Computed values

According to harmonic transition-state theory on RPBE//rev-vdW-DF2, the reaction Si3H8* → SiH3SiH2* + SiH3* on Si-terminated CoSi2(111) precovered with 2.7 Me-amd per nm² (1.49 nm² cell, Me-amd: N,N'-dimethylacetamidinate) (remark: the layer rearranges into a higher form than its reference, and a lower one may exist; the layer has a lower arrangement that the search missed; the barrier may be too high, as the path starts above the reactants' lowest state) has a log10 of the reverse rate constant in s⁻¹ at 300 °C, per site at unit coverages of -6.6.
According to PBE0-D3(BJ) on r2SCAN+rVV10 geometries, the reaction Ge-S + H2S → Ge-SH + H-S of one molecule with one Ge-S bond in GeS2 in non-crystalline form (for one representative 2.21 Å Ge–S bond, attacked Ge coordinated by 4 S, leaving S by 2 Ge, Ge–S–Ge angle 98°) (remark: barely checked against measurements; a learned potential made the glass; probably about 0.2 eV too low, to judge by coupled cluster on molecules) has a saddle-point energy (isolated molecule + pristine glass taken as zero) of 1.37 eV and an E_TS − E(lowest state of the molecule beside the bond) of 1.18 eV.
At the level of a collision-limit estimate on r2SCAN-D4//PBE0-D3(BJ), the gas-phase reaction Cr(CO)5(NH3) → Cr(CO)5 + NH3 (remark: not checked against measurements) shows an upper-bound log10 k(p→∞) at 200 °C, with k in s⁻¹ of 3.5, an upper-bound log10 k(p→∞) at 300 °C, with k in s⁻¹ of 5.9 and an upper-bound log10 k(p→∞) at 400 °C, with k in s⁻¹ of 7.6.
At the LAK on r2SCAN geometries level, an O atom (bonded to 3 In and 1 Zn; 3.58 Å from the defect) at an O vacancy (charge 0; the missing O was bonded to 3 In and 1 Ga; nearest metals In at 1.5 Å, Ga at 1.8 Å, In at 2.3 Å, In at 2.4 Å and Zn at 3.0 Å) in amorphous In-Ga-Zn-O (In:Ga:Zn = 3:1:2) (remark: such values missed their lab check; a learned potential made the glass; it may ionize in a larger cell) shows a ¹⁷O quadrupolar coupling constant C_Q of -3.37 MHz.
At the r2SCAN+rVV10 level, the band of the rock of CH3 bonded to N (mixed with the antisymmetric deformation of CH3 bonded to N; the 2nd highest in wavenumber of 4 such; one mode per cell) at the reacting site after the step O-SiMe3* + SiH(NMe2)3 → O-SiH(NMe2)2* + SiMe3(NMe2) (earlier: SiMe3(NMe2) binds at O-H and loses NMe2 as HNMe2) on α-cristobalite SiO2(101) slab bearing 4.9 single silanols (≡Si-OH) per square nanometer of surface (cell area 1.6 nm²) (remark: not checked against measurements; the product may have lower forms) shows an infrared band strength per cell for out-of-plane polarisation of 12 km/mol.
At the r²SCAN level, C on O's site next to Sc on Hf's site in HfZrO4 (Pc) (polar orthorhombic phase, Hf and Zr in alternate (001) planes, charge +2, at a 3-fold site of O, C1 symmetry, local vibrational mode: the highest of 2, mainly a stretch of O-C) (remark: its lab check passed, but had no case like this) shows a harmonic vibrational frequency shift on substituting ¹³C for the defect's ¹²C of -28.5 1/cm and a change in harmonic vibrational frequency on ¹⁸O labelling of one ¹⁶O lying 1.36 Å from the C of the defect of -19.9 1/cm.
At the rev-vdW-DF2 level, H2O adsorbed on Rh(111) precovered with 1.9 (Cp) per nm² (1.57 nm² cell) shows a longest intra-adsorbate O-H bond length of 0.99 Å.
At the r2SCAN+rVV10 level, a loss peak (mostly the O-H stretch of hydrogen-bonded OH bonded to two Hf) in the infrared difference spectrum (after less before, reacting groups only, field normal to the surface, 20 cm-1 line width) of the step O-H* + ZrCl4 → O-ZrCl3* + HCl on hydroxylated (-111)-oriented monoclinic HfO2 surface with 2.3 × 10¹⁴ terminal and 2.3 × 10¹⁴ bridging OH per cm² (cell area 1.3 nm²) (remark: such values missed their lab check in r2SCAN+rVV10; the product may have lower forms) shows a harmonic frequency ω of 3113 1/cm.